First-principles data

Task: estimate the PBE0-D3(BJ)//ωB97X-D3(BJ) result for the gas-phase reaction Hf(CH3O)(MeCp)2(CH3) + cyclo[CH2SiH2CH2SiH2] → Hf(CH2SiH2CH2SiH2OCH3)(MeCp)2(CH3) (second reactant: a molecular model of a carbosilane ring of two Si; surface modeled: a low-k organosilicate) (remark: not checked against measurements; part of the path wasn't followed, so the barrier may be higher).
Answer: enthalpy change from the separated reactants to the singlet activated complex at 298 K 69.9 kJ/mol